Simulation summary

Compound & Symmetry & Case & Functional & RPA site energy difference for adsorbed H (atop minus most favorable other site) [eV] \\
\hline
ScNiAl2 & Cmcm & (010) surface & the study of adsorption in the RPA (on RPBE's orbitals and structures) & 0.30 \\
orthorhombic Ba1 Ge1 Pd2 & Pmmn & (001) face & the study of adsorption in the RPA (on RPBE's orbitals and structures) & 0.61 \\